Calculations on the fcc Al(111) / 7 atomic planes of Ti-terminated rock-salt TiN(111) / fcc Al(111) junction (listed from the bottom up, strained by up to 3.7%, close-packed rows parallel, the two leads twinned) with LAK + Landauer transport (remark: the same calculation in r2SCAN missed its lab check on sharp joins of pure metals; an idealized interface) yield a specific resistance (resistance × area) of 7.28 fΩ m², a mean probability of electron backscattering at the interface of 90.5 % and an area-normalized Landauer conductance of 0.1244 ×10¹⁵ S/m². Calculations on HfCl4 adsorbed on a full inhibitor layer of 1,2-ethanedithiol (bound by ethanedithiol → C2H4* + 2 S* + H2; 2.0 per nm²) on clean (110) facet of W (1.48 nm² supercell) with rev-vdW-DF2//r²SCAN+rVV10 (remark: not checked against measurements; the inhibitors move aside, over an unknown barrier) yield a molecular adsorption energy (negative if bound) of -0.92 eV. Calculations on the ligand transfer F* + NbCl5 → Cl* + NbFCl4, which hands Cl to the added Al atom (originally bonded to 5 F) on α-AlF<sub>3</sub>(01-12) with one extra AlF<sub>3</sub> formula unit (1.92 nm² surface cell) with HSE06-D3(BJ)//r²SCAN+rVV10 (remark: r2SCAN+rVV10 missed its lab check on barriers; a higher saddle may lie on the way; a lower path may exist; the barrier may be largely the molecule's release from another site) yield a reaction barrier with respect to the adsorbed reactant of 1.57 eV, a transition state energy with respect to the separated reactants of -0.17 eV, a reverse activation barrier relative to the adsorbed products of 1.31 eV and an E<sub>a</sub>,overall (largest rise from any state to a later one, incl. desorption) of 1.83 eV. With DD-RSH-CAM, we obtain for F on O's site in HfZrO4 (P21) (an ordered alloy, on the 2a site with 2 Zr + 1 Hf + 1 O neighbours at a mean 2.21 Å) (remark: a charge may not be stable; this method missed its lab check on levels) a PL band width W(300 K) for hole capture by the 0 state of 0.67 eV. With PBEsol on HSE06 geometries, we obtain for a nitrogen interstitial (N<sub>i</sub>) in hexagonal GaN (charge +1, spin 1, about Cs symmetry, nucleus: N with 4 Ga at 1.91 to 1.96 Å, 2.87 Å from the atom with the most spin, mean of 4 alike) an isotropic hyperfine parameter A<sub>iso</sub> of ¹⁴N of 3.75 MHz, a dipolar hyperfine coupling T of ¹⁴N (A∥ = A<sub>iso</sub> + 2T) of 1.02 MHz, a quadrupolar coupling constant C<sub>Q</sub> for nitrogen-14 of 0.44 MHz and a Voronoi spin population of the atom of 0.037 electrons. Calculations on chlorine hopping between interstitial positions in theta-Al<sub>2</sub>O<sub>3</sub> (path: the lowest for long-range travel along one line, charge -1) with DFT-r2SCAN (remark: not checked against measurements) yield a lowest eigenvalue of the saddle-point elastic dipole tensor relative to the orientation-averaged ground state (positive for lattice expansion) of -16.9 eV, an intermediate principal value of the saddle-point elastic dipole tensor relative to the orientation-averaged ground state (positive = expansive) of -2.6 eV and a largest principal value of the saddle-point elastic dipole tensor relative to the orientationally averaged ground-state dipole tensor (positive for lattice expansion) of 16.2 eV. With r²SCAN on r²SCAN+rVV10 geometries, we obtain for a Cl atom (bonded to Mo) of intact adsorbed MoCl5 on uncovered (0001) face of ruthenium (surface coverage 0.99 nm⁻²) an initial-state Bader charge of Cl (no core hole) of -0.53 e. Calculations on the Zn–Lu pair (neutral atoms, isolated) (ΔE = E<sub>pair</sub> − ΣE_atom, lowest electronic state identified) with scalar-relativistic CCSD(T) (remark: not checked against measurements; less sure, as one determinant describes the pair poorly) yield a V(r = 2 Å) of 3.267 eV.